Computed values

WBi2O6 [P42/mnm], neutral Bi vacancy (VBi), vs. pure elements, 36 atoms/cell; HSE06 (remark: doubtful: it includes the strain energy of another functional's geometry); formation energy 4.8 eV
BiCoLa4Sb [Amm2]; r2SCAN; bulk modulus 47 GPa
Pt4CoFe5 [Pmmm], Ni substitutional on Co (NiCo), 1/4 substitution; r2SCAN; lattice constant a 2.734 Å; lattice constant b 3.615 Å; lattice constant c 13.62 Å; mean distance from the doped site to its 12 nearest neighbours 2.604 Å; change in volume per atom -0.202 %
B20 PtAl [P213]; TM; density of states within about 0.4 eV of the Fermi level 0.243 states/eV per atom
β-V2Zn2O7 [C2/m]; HSE06; onset of strong absorption (10 per μm) 3.716 eV; reflectance at 589 nm 15.41 %; refractive index at 589 nm 2.293; extinction coefficient at 589 nm 0.000; refractive index at 193 nm 2.357; extinction coefficient at 193 nm 1.206
(110) Al3ZnNi4 surface [P4/mmm], 10.1 Å slab; AM05; work function 4.5 eV
B20 NiSi [P213], Cu substitutional on Si (CuSi), 1/16 substitution; r2SCAN; density of states within about 0.4 eV of the Fermi level 0.285 states/eV per atom
Mo2W2S5Te3 [P3m1], Sc substitutional on W (ScW) (next to 6 S), 1/6 substitution; PBEsol (remark: doubtful); net spin moment of the cell 0.000 μB; largest spin moment on one atom 0.000 μB
Ag3Cu [P4/mmm], (110) surface, 8.0 Å film; EAM (force field); surface energy 1.0 J/m²
Fr5Br2I3 [C2/m]; r2SCAN (remark: doubtful); hole mass (harmonic mean over directions) 1.911 m_e
CoNbP [Pnma]; HISS; calculated band gap 0.0 eV
LaMg8, (110) surface slab, ~14 Å slab cut parallel to {100} of the cubic parent structure, with Ca occupying the outermost Mg sites; WC; work function 1.8 eV